First-principles data

Q: What does optB86b-vdW on r²SCAN geometries give for W substituting for Ti (WTi) in cubic TiN (Fm-3m) (element-rich limits at μi = μi(pure element) or where a vacancy formation energy reaches zero, other compounds neglected) (remark: not checked against measurements)?
A: The solution energy (Ti-rich, W from bulk W) is 2.52 eV and the solution energy (N-rich, W from bulk W) is 0.00 eV.